crystal  case  theory  remark  result
substitutional N at the O site in amorphous InGaZnO4 quenched at 270 K/ps  O site, original bond lengths 1.88 Å (Ga), 2.08 Å (In), 2.28 Å (Zn), 2.36 Å (In)  DFT (r2SCAN)  a learned potential made the glass; not checked against measurements, and a related check on crystals missed; one site in one model  reaction energy for filling the oxygen vacancy with ½N2 (charge state 0 → -1, Fermi level at the CBM, negative if favorable) 0.64 eV; reaction energy for filling the oxygen vacancy with ½N2 (charge state +2 → -1, Fermi level at the CBM, negative if favorable) 0.46 eV
amorphous indium zinc oxide (2:1 In:Zn) with one O replaced by N  first shell of the O site before the defect is introduced: Zn at 2.09 Å, In at 2.15, 2.17 and 2.21 Å  HISS  a learned potential made the glass; not checked against measurements, and a related check on crystals missed; one site in one model  reaction energy for filling the oxygen vacancy with ½N2 (charge state +2 → -1, Fermi level at the CBM, negative if favorable) -0.12 eV